Simulation summary

NiY$_{2}$F$_{8}$ in C2/m was studied in r2SCAN meta-GGA, where its cell volume per atom equals 13.0 Å³/atom. Ba$_{4}$TeSeH$_{4}$ in Cmmm was studied in DFT (PBEsol), where its cell volume per atom equals 24.7 Å³/atom. Al$_{3}$CuFe$_{2}$ in P4/mmm was studied in DFT (PBEsol), where its cell volume per atom equals 12.0 Å³/atom. Within r2SCAN meta-GGA, Ti$_{2}$HfGeO$_{8}$ in Immm is found to have a cell volume per atom of 10.7 Å³/atom. Within r2SCAN+D3(BJ), Hf2TiS2Se4 in C2/m is found to have a cell volume per atom of 23.2 Å³/atom. Within rev-vdW-DF2, PbBa$_{3}$O$_{4}$ in Amm2 is found to have a cell volume per atom of 20.5 Å³/atom. Within r2SCAN meta-GGA, Ga$_{4}$Ru$_{3}$Fe in P4/mmm is found to have a cell volume per atom of 13.4 Å³/atom. Within MACE-MPA-0 (machine-learned potential), AlIn$_{4}$P$_{3}$As$_{2}$ in Imm2 is found to have a cell volume per atom of 26.4 Å³/atom. LuLaO$_{2}$Te in I4mm was studied in r2SCAN meta-GGA, where its cell volume per atom equals 20.2 Å³/atom. Within PET-MAD-S 1.6 (machine-learned potential), RhTaGe in Pnma is found to have a cell volume per atom of 15.2 Å³/atom. Within MACE-MPA-0 (machine-learned potential), V$_{2}$Ti$_{2}$ZrN$_{5}$ in I4/mmm is found to have a cell volume per atom of 9.9 Å³/atom. Within PET-MAD-S 1.6 (machine-learned potential), Hg$_{2}$SnZnPb$_{4}$Te$_{8}$ in C2/m is found to have a cell volume per atom of 31.5 Å³/atom. Y$_{3}$LaN$_{4}$ in Pm$\bar{3}$m was studied in MS-B86bl, where its cell volume per atom equals 15.8 Å³/atom. Within PET-OMat-S (machine-learned potential), LaY5PSb5 in Cm is found to have a cell volume per atom of 29.4 Å³/atom. Within rigid-ion Morse (force field), CaSrBa$_{4}$O$_{6}$ in C2/m is found to have a cell volume per atom of 18.8 Å³/atom. Within BEEF-vdW, Mg2NiSO3 in Amm2 is found to have a cell volume per atom of 11.6 Å³/atom. Within r2SCAN meta-GGA, MgSrSi in Pnma is found to have a cell volume per atom of 25.4 Å³/atom. AgScF$_{4}$ in P2$_{1}$/c was studied in DFT (PBEsol), where its cell volume per atom equals 14.4 Å³/atom. Within DFT (PBEsol), BPSe4 in I-4 is found to have a cell volume per atom of 22.2 Å³/atom. PdCu6 in P4/mmm was studied in r2SCAN meta-GGA, where its cell volume per atom equals 13.0 Å³/atom. Se2Te in C2 was studied in DFT-LDA, where its cell volume per atom equals 25.2 Å³/atom. Within MACE-MPA-0 (machine-learned potential), Zn$_{6}$NbTi$_{5}$ in Immm is found to have a cell volume per atom of 15.7 Å³/atom. Within r2SCAN+D3(BJ), CdTa$_{2}$Br$_{6}$ in C2/m is found to have a cell volume per atom of 25.6 Å³/atom. Within MACE-MPA-0 (machine-learned potential), Pb$_{2}$SrB$_{3}$P$_{3}$O$_{15}$ in C2 is found to have a cell volume per atom of 12.2 Å³/atom. Within r2SCAN meta-GGA, Al$_{2}$Rb$_{2}$As$_{2}$O in P$\bar{1}$ is found to have a cell volume per atom of 24.2 Å³/atom. Ni$_{3}$Mg$_{2}$P in P6$_{3}$/mmc was studied in PET-MAD-S 1.6 (machine-learned potential), where its cell volume per atom equals 12.5 Å³/atom. Sc$_{4}$Pb$_{2}$BaO$_{9}$ in R$\bar{3}$m was studied in r2SCAN meta-GGA, where its cell volume per atom equals 14.2 Å³/atom. Within DFT (PBEsol), Ga$_{2}$Ag$_{3}$Au$_{8}$ in Cmmm is found to have a cell volume per atom of 18.3 Å³/atom. SrSiV2O8 in P-3 was studied in DFT (PBEsol), where its cell volume per atom equals 13.3 Å³/atom. AuCuAg2 in P4/mmm was studied in r2SCAN meta-GGA, where its cell volume per atom equals 15.9 Å³/atom. Within PET-OMat-S (machine-learned potential), Ir2CoZn in I-4m2 is found to have a cell volume per atom of 13.3 Å³/atom. Within r2SCAN meta-GGA, ZnPdTi$_{2}$ in I4/mmm is found to have a cell volume per atom of 15.3 Å³/atom.